Calculated properties

## Tm2ZnS4 [Pnma], (110) surface, ending in 2 S over ZnS2
r2SCAN meta-GGA results
remark: 4f levels left out
computed surface band gap: 2.40 eV

## Al6Ge5 [R-3c], (01-12) surface, ending in Al over Ge
r2SCAN meta-GGA results
computed surface band gap: 0.53 eV